Calculated properties

Q: What does PBEsol give for Pu2Co [P-62m]?
A: The energy of formation is -0.14 eV/atom.

Q: What does rSCAN give for La<sub>2</sub>RbSe<sub>4</sub>Tl [P-6m2]?
A: The hole mass (harmonic mean over directions) is 1.081 m_e.